Simulation summary

Calculations on the reaction Si-H + H2 → Si-H + H2 of one molecule with one Si-H bond in silicon-rich hydrogenated amorphous silicon nitride (SiN:H) with 13% H (modelled as Si52N56H16) (at one 1.5 Å bond picked for a low transition state, with the attacked Si bonded to 1 H, 1 N and 2 Si, and the leaving H to 1 Si) with rev-vdW-DF2 on r2SCAN+rVV10 geometries (remark: not checked against measurements; the glass is a bond-switching model) yield an energy of the molecule beside the bond before it reacts (relative to the free gas and the empty glass) of 1.37 eV. Calculations on the reaction Ge-Ge + NH3 → Ge-NH2 + H-Ge of one molecule with one Ge-Ge bond in GeSe (amorphous) (one 2.6 Å bond taken as representative, with the attacked Ge bonded to 3 Se and 1 Ge and the leaving Ge bonded to 2 Se and 1 Ge at angles of 94° and 103° to the bond) with r2SCAN+rVV10 (remark: not checked against measurements; a learned potential made the glass; other bonds change too) yield an energy of the molecule beside the bond before it reacts (relative to the free gas and the empty glass) of 0.35 eV. With rev-vdW-DF2 on r2SCAN+rVV10 geometries, we obtain for the reaction S-S + HBr → S-Br + H-S of one molecule with one S-S bond in GeS₂ (amorphous) (representative site, S–S bond 2.06 Å, attacked S bound to 1 S and 1 Ge, leaving S bound to 1 S and 1 Ge at 94° to the bond) (remark: not checked against measurements; a learned potential made the glass) an energy of the molecule beside the bond before it reacts (relative to the free gas and the empty glass) of -0.42 eV. Calculations on the reaction Si-C + H2S → Si-SH + H-C of one molecule with one Si-C bond in Si₄₀C₄₄H₆₀ model of a-SiC:H at 42 at% H (one 1.9 Å bond, chosen for its low-lying saddle point, between the attacked Si (bonded to 4 C) and the leaving C (bonded to 4 Si, at 84°, 104° and 136° to the bond)) with rev-vdW-DF2 on r2SCAN+rVV10 geometries (remark: not checked against measurements; the glass is a bond-switching model) yield an energy of the molecule beside the bond before it reacts (relative to the free gas and the empty glass) of 0.06 eV. With rev-vdW-DF2 on r2SCAN+rVV10 geometries, we obtain for the reaction Si-O + HBr → Si-Br + H-O of one molecule with one Si-O bond in organosilica glass (SiCOH) with Si:CH3 = 3:1 (model composition Si₃₀C₁₀O₅₅H₃₀) (one site chosen for a low-lying TS, d(Si–O) = 1.62 Å, ∠Si–O–Si = 122°, 4 O on the attacked Si, 2 Si on the leaving O) (remark: not checked against measurements; the glass is a bond-switching model) an energy of the molecule beside the bond before it reacts (relative to the free gas and the empty glass) of -0.47 eV. With r2SCAN+rVV10, we obtain for the reaction Al-N + NH3 → Al-NH2 + H-N of one molecule with one Al-N bond in amorphous Al3O3N (at one 2.04 Å bond picked for a low transition state, with the attacked Al bonded to 1 O and 3 N, and the leaving N to 4 Al at angles of 107°, 110° and 112° to the bond) (remark: not checked against measurements; a learned potential made the glass; other bonds change too; the search is unsure in glasses with a metal) an energy of the molecule beside the bond before it reacts (relative to the free gas and the empty glass) of 1.05 eV. Calculations on the reaction Se-Se + HBr → Se-Br + H-Se of one molecule with one Se-Se bond in GeSe₂ (amorphous) (at one 2.34 Å bond picked for a low transition state and for a low product, with the attacked Se bonded to 1 Se and 1 Ge, and the leaving Se to 1 Se and 1 Ge at an angle of 101° to the bond) with rev-vdW-DF2 on r2SCAN+rVV10 geometries (remark: not checked against measurements; a learned potential made the glass; counted from a lower form of the glass) yield an energy of the molecule beside the bond before it reacts (relative to the free gas and the empty glass) of -0.50 eV. Calculations on the reaction Si-C + H2S → Si-SH + H-C of one molecule with one Si-C bond in bridged organosilica glass (SiCOH) with 25% CH₂ and 75% O bridges (simulated as Si₃₂C₁₆O₄₈H₃₂) (at a typical Si–C linkage of 1.86 Å, target Si bonded to 2 O and 2 C, leaving C to 2 H and 2 Si, with Si–C–X angles of 107°, 110° and 115°) with PBE0-D3(BJ) on r2SCAN+rVV10 geometries (remark: not checked against measurements; the glass is a bond-switching model) yield an energy of the molecule beside the bond before it reacts (relative to the free gas and the empty glass) of -0.51 eV. Calculations on the reaction Si-O + CH3OH → Si-OCH3 + H-O of one molecule with one Si-O bond in a-SiO₂ (1 OH per 6 Si, Si₃₆O₇₅H₆ supercell) (for one representative 1.61 Å Si–O bond, attacked Si coordinated by 4 O, leaving O by 2 Si, Si–O–Si angle 156°) with rev-vdW-DF2 on r2SCAN+rVV10 geometries (remark: not checked against measurements; the glass is a bond-switching model) yield an energy of the molecule beside the bond before it reacts (relative to the free gas and the empty glass) of -0.38 eV. With r2SCAN on r2SCAN+rVV10 geometries, we obtain for the reaction Hf-O + H2 → Hf-H + H-O of one molecule with one Hf-O bond in HfAl₂O₅ (amorphous) (for a single typical 2 Å bond, target Hf 7-fold coordinated by O, leaving O attached to 1 Al and 2 Hf at 103° and 121° to the bond) (remark: not checked against measurements; a learned potential made the glass; the search is unsure in glasses with a metal) an energy of the molecule beside the bond before it reacts (relative to the free gas and the empty glass) of 0.88 eV. With PBE0-D3(BJ) on r2SCAN+rVV10 geometries, we obtain for the reaction Si-H + H2 → Si-H + H2 of one molecule with one Si-H bond in hydrogenated amorphous SiCN with 21 atomic percent hydrogen (simulated as Si₄₆N₃₂C₂₆H₂₈) (at one 1.46 Å Si–H bond picked for a low product, with the attacked Si bonded to 1 H, 2 N and 1 C, and the leaving H to 1 Si) (remark: not checked against measurements; the glass is a bond-switching model; this glass's gap and easiest reactions may be those of defects) an energy of the molecule beside the bond before it reacts (relative to the free gas and the empty glass) of -0.17 eV. Calculations on the reaction Al-O + H2 → Al-H + H-O of one molecule with one Al-O bond in Al₂SiO₅ (amorphous) (at a typical 1.74 Å bond making Al–O–Al angles of 100° and 129°, target Al bonded to 4 O, leaving O to 3 Al) with r2SCAN on r2SCAN+rVV10 geometries (remark: not checked against measurements; a learned potential made the glass; the search is unsure in glasses with a metal) yield an energy of the molecule beside the bond before it reacts (relative to the free gas and the empty glass) of 1.19 eV. With r2SCAN on r2SCAN+rVV10 geometries, we obtain for the reaction Si-F + H2S → Si-SH + HF of one molecule with one Si-F bond in FSG (SiOF) with 7 at.% F (modeled as Si₃₆F₈O₆₈) (one bond (1.58 Å) selected as representative, nearest neighbors of the attacked Si: F 1.58 Å, O 1.61 Å, O 1.61 Å, O 1.61 Å, leaving F bonded to 1 Si) (remark: not checked against measurements; the glass is a bond-switching model) an energy of the molecule beside the bond before it reacts (relative to the free gas and the empty glass) of 1.07 eV. With rev-vdW-DF2 on r2SCAN+rVV10 geometries, we obtain for the reaction Sr-O + NH3 → Sr-NH2 + H-O of one molecule with one Sr-O bond in SrTiO₃ (amorphous) (for one 2.41 Å bond chosen for a low-energy transition state, attacked Sr bonded to 7 O, leaving O bonded to 2 Ti and 1 Sr at 106° and 159° to that bond) (remark: not checked against measurements; a learned potential made the glass; other bonds change too; the search is unsure in glasses with a metal) an energy of the molecule beside the bond before it reacts (relative to the free gas and the empty glass) of -0.19 eV. Calculations on the reaction Si-C + HCl → Si-Cl + H-C of one molecule with one Si-C bond in non-crystalline silicon oxycarbide containing 9 atom % C but no H (simulation cell Si₄₂C₁₀O₆₄) (for cleavage of one typical Si–C bond of length 1.89 Å, Si center bound to 3 O and 1 C, departing C bound to 4 Si, angles at C of 107°, 114° and 117° to the bond) with r2SCAN on r2SCAN+rVV10 geometries (remark: not checked against measurements; the glass is a bond-switching model) yield an energy of the molecule beside the bond before it reacts (relative to the free gas and the empty glass) of 1.26 eV. With r2SCAN+rVV10, we obtain for the reaction Si-N + CH3OH → Si-OCH3 + H-N of one molecule with one Si-N bond in amorphous Si2N2O (at one 1.72 Å bond picked for a low transition state, with the attacked Si bonded to 1 O and 3 N, and the leaving N to 3 Si at angles of 87° and 122° to the bond) (remark: not checked against measurements; a learned potential made the glass) an energy of the molecule beside the bond before it reacts (relative to the free gas and the empty glass) of -0.16 eV.